DFT results

gaseous SbCl3(py)⁻, doublet, in loosely held pieces, anion of: trichloro(pyridine)antimony by ωB97X-D3(BJ) => distance between the closest pair of antimony and chlorine atoms 2.370 angstrom, internuclear separation R(Sb–N) 6.248 angstrom